Calculations on Au7Cu (space group Fmmm) with DFT-HSE06 yield a DOS within ~0.2 eV of EF of 0.234 states/eV per atom.
Calculations on tetragonal ScFeGa5 (space group #123) with DFT-PBEsol yield a DOS within ~0.2 eV of EF of 0.440 states/eV per atom.
Calculations on hexagonal TaInS2 (space group #187) (-1.2% [0001] uniaxial strain) with TPSS yield a DOS within ~0.2 eV of EF of 0.329 states/eV per atom, a ⟨vF⟩ of 5.076 10⁵ m/s, an E_strained − E_unstrained of 1.338 meV/atom and a longitudinal stress in uniaxial tension (+) or compression (−) of -1.729 GPa.
With OFR2, we obtain for orthorhombic Co2C (dicobalt carbide) (space group #58) (-1.2% [100] uniaxial strain) a DOS within ~0.2 eV of EF of 0.907 states/eV per atom, an E_strained − E_unstrained of 0.897 meV/atom and a longitudinal stress in uniaxial tension (+) or compression (−) of -2.493 GPa.